{"formula": "titanium diselenide (TiSe₂)", "case": "freestanding sheet, biaxial in-plane strain ε = +1.2%", "xc": "r²SCAN", "work function [eV]": 5.44}
{"formula": "NbSnSe₄", "case": "freestanding sheet, same cell size and shape as NbSnS₄", "xc": "WC", "work function [eV]": 5.22}